Simulation summary

When the gas-phase reaction Mo(CH2CHCH2)Cp(CO)2 + Al(CH$_3$)$_2$Cl ⟶ MoCpCl(CO)2 + Al(CH$_2$CHCH$_2$)(CH$_3$)$_2$ is calculated with ωB97X-D3(BJ), the distance between the Mo and C atoms of the reacting bond in the first reactant is 2.20 angstrom, the Mo–C Mayer bond order in the first reactant (reacting bond) is 1.98, the Hirshfeld stockholder charge of the first reactant's molybdenum atom is 0.38 e, the internuclear distance of the reacting Al–Cl bond in the second reactant is 2.11 angstrom, the MBO of the reacting Al–Cl bond in reactant 2 is 1.14 and the Hirshfeld charge on Al in the second reactant is 0.58 e.
We ran ωB97X-D3(BJ) on the first-order saddle point on the gas-phase protolysis pathway from Mo(CH$_2$CHCH$_2$)$_4$ + HCOOH to Mo(CH$_2$CHCH$_2$)$_3$(HCOO) + CH$_3$CHCH$_2$ (on the singlet surface) and found that its length of the Mo-C bond being cleaved is 2.54 angstrom, its Mayer bond order (MBO) of the Mo–C bond being broken is 0.55, its length of the H-O bond being cleaved is 1.22 angstrom, its Mayer bond order (MBO) of the H–O bond being broken is 0.49, its distance between the Mo and O atoms of the bond being made is 2.26 angstrom and its Mayer bond order (MBO) of the Mo–O bond being formed is 0.33.